When Al₃BO₆ in P2₁/m is calculated with r²SCAN, the density ρ is 3.05 g/cm3, the energy relative to competing phases is 46 meV atom⁻¹ and the cohesion energy is 6.50 eV/atom. We ran r2SCAN+rVV10 on Bi₆TeO₁₂ in R-3 and found that its magnetization M is 0.00 μ_B/atom. We ran PBEsol, with faces that a learned potential relaxed and DFT didn't on ScZr₂Pd₂ in I4/mmm and found that its E_f (5 nm NP, from slabs relaxed by MLIP, not DFT) is -0.376 eV/atom. We ran optB86b-vdW on the (001) ThBi surface in P4/nmm and found that its WF is 4.02 eV. We ran r2SCAN+rVV10 on the (01-13) surface of Ca4Zn2As2Te3 in P-3m1 and found that its ionization potential is 4.47 eV. We ran r²SCAN on BeGeSi₂₉N₄₀ in P1 and found that its magnetization M is 0.00 μ_B/atom. When BaIrSn₂Ge in I4mm is calculated with r²SCAN, the formation energy is -0.58 eV/atom. We ran r2SCAN+rVV10 for the defects, against the other code's G0W0 band edges on lead(II) oxide in I4/mmm and found that its p-type doping limit above the G0W0 VBM is 0.70 eV and its n-type pinning energy below the G0W0 conduction band minimum is -0.20 eV.